crystal; space group; system; theory; result
HfTa3C4; I4/mmm; vanadium incorporated on the Ta sublattice (site 1 of 2), 1 out of 12; r2SCAN+SOC; density of states within about 0.4 eV of the Fermi energy 0.293 states/eV per atom
BaZn2GeSi; I4mm; neutral Si-on-Zn antisite (SiZn), 25 atoms/cell; r²SCAN; density of states within about 0.4 eV of the Fermi energy 0.261 states/eV per atom
YFeC; P4_2/mmc; neutral Y vacancy (VY), 24 atoms/cell; r²SCAN; "density of states within about 0.4 eV of the Fermi energy 0.506 states/eV per atom; spin polarisation in the vicinity of the Fermi level -42.56 %; total magnetic moment per cell 13.89 Bohr magnetons; maximum atom-resolved spin moment 2.514 Bohr magnetons"
Ti2Mo6CN3; C2; -; OFR2; density of states within about 0.4 eV of the Fermi energy 0.474 states/eV per atom
Zr5Ti3N8; Cmm2; neutral Ti vacancy (site 1 of 2), 32-atom cell; HSE06; density of states within about 0.4 eV of the Fermi energy 0.265 states/eV per atom
MgZr6N; P-1; neutral Zr self-interstitial (Zr_i), 24 atoms/cell; HSE06; density of states within about 0.4 eV of the Fermi energy 0.711 states/eV per atom
IrCu2Al4; Cmmm; -; r²SCAN; density of states within about 0.4 eV of the Fermi energy 0.203 states/eV per atom
La2Ni3IrSn4; C222; Al substituting for Sn (site 2 of 3), 1 in 12; BEEF-vdW; density of states within about 0.4 eV of the Fermi energy 0.662 states/eV per atom
Ti5Te4; I4/m; -; r²SCAN; density of states within about 0.4 eV of the Fermi energy 0.763 states/eV per atom
MgPd2Ga; Fm-3m; neutral Pd-on-Mg antisite, 32-atom cell; LAK; density of states within about 0.4 eV of the Fermi energy 0.378 states/eV per atom
Rh2NiAl3; P4/mmm; neutral Ni vacancy, 24-atom cell; MS0; density of states within about 0.4 eV of the Fermi energy 0.307 states/eV per atom
RuIr2NiAl4; P4mm; neutral Ru-on-Ir antisite (RuIr) (14-fold site), 32 atoms/cell; optB88-vdW; density of states within about 0.4 eV of the Fermi energy 0.262 states/eV per atom